Task: estimate the r2SCAN result for Cs2PdClF5 [I4mm].
Answer: net magnetic moment μ 0.00 μB per atom

Q: What does r2SCAN+rVV10 give for rhodium(III) oxide hydroxide (RhO(OH)) [P212121]?
A: The net magnetic moment μ is 0.00 μB per atom.

Q: What does r2SCAN+U+rVV10 give for Zn2FeOCl5 [Pmm2]?
A: The net magnetic moment μ is 0.00 μB per atom.

Task: estimate the r2SCAN+rVV10 result for RbAl2NbO6 [P-31m].
Answer: net magnetic moment μ 0.00 μB per atom

Task: estimate the r2SCAN result for CaFe2O4-type NaMn2O4.
Answer: net magnetic moment μ 0.00 μB per atom

Q: What does r2SCAN give for Sr2MgMn2Sb2O2 [I4/mmm]?
A: The net magnetic moment μ is 0.00 μB per atom.

Q: What does r2SCAN give for perovskite thulium chromite (remark: 4f moments left out)?
A: The net magnetic moment μ is 0.00 μB per atom.

Q: What does r2SCAN give for KZr2Ge2Te2 [I4/mmm]?
A: The net magnetic moment μ is 0.00 μB per atom.